Calculated properties

- Sc2ZrO [No. 65], neutral O vacancy defect, 36-atom supercell, elemental reference states: r²SCAN+rVV10 defect formation energy 6.49 eV
- Sr2AgGe2 [No. 12], neutral Ge self-interstitial, 30-atom supercell, elemental reference states: r2SCAN (remark: doubtful: it includes the strain energy of another functional's geometry) defect formation energy 1.73 eV